the IrO2(101)/BeO(10-10) interface was studied in r²SCAN+rVV10 (remark: this method failed a lab check: work of separation), where its work of separation equals 2.09 J/m².
the NaMgF3(001)/GdAlO3(001) interface was studied in r²SCAN+rVV10, where its work of separation equals 2.46 J/m², its shortest distance across equals 1.95 Å and its interface dipole equals -0.564 eV.
the ZnTe(110)/NdSe2(100) interface, fit 2 was studied in r²SCAN+rVV10, where its work of separation equals 0.559 J/m², its shortest distance across equals 2.56 Å and its interface dipole equals 0.237 eV.
Within r²SCAN+rVV10, the hexagonal Co(0001)/Re(0001) interface is found to have a work of separation of 4.76 J/m², a shortest distance across of 2.45 Å and a contact potential of 0.181 eV.
the Ag(100)/Ca4Al6O13(100) interface was studied in r²SCAN+rVV10 (remark: this method failed a lab check: work of separation), where its work of separation equals 0.592 J/m².
the AgAlTe2(101)/NaYS2(10-14) interface was studied in r²SCAN+rVV10, where its work of separation equals 0.382 J/m², its shortest distance across equals 2.29 Å and its interface dipole equals 0.895 eV.
Within r²SCAN+rVV10, the Ti3AlN(100)/BaSnO3(100) interface, fit 3 (remark: this method failed a lab check: work of separation) is found to have a work of separation of 2.86 J/m².
the NaTmS2(0001)/SiC2N4(110) interface was studied in r²SCAN+rVV10, where its work of separation equals 0.407 J/m², its shortest distance across equals 2.33 Å and its interface dipole equals -2.95 eV.